{"compound": "orthorhombic BAl6PAs6", "space_group": "Imm2, #44", "method": "PET-MAD-S 1.6 (machine-learned potential)", "E_form [eV/atom]": -0.5}
{"compound": "MgBrI", "space_group": "P3m1", "system": "-1.6% uniaxial strain along [11-20]", "method": "GW (G₀W₀@PBE)", "theoretical band gap Eg [eV]": 4.8}
{"compound": "cubic perovskite BaMoO3", "method": "MACE-MPA-0 (machine-learned potential)", "lowest zone-center optical phonon frequency (negative if imaginary) [1/cm]": 106.8}
{"compound": "GeSb2STe3", "system": "nanosheet, -0.8% uniaxial strain along a shortest lattice vector", "method": "GGA-PBEsol", "theoretical band gap Eg [eV]": 0.2}